formula  space group  system  functional  remark  result
Fe7Si  I4/mmm  (100) surface, 9.8 Å film  DFT-HSE06  -  calculated band gap 0.0 eV
PdSO4  C2/c  arsenic replacing oxygen (site 2 of 2), site fraction 1/32  DFT-r2SCAN  doubtful: it includes the strain energy of another functional's geometry  substitution energy E_sub 3.0 eV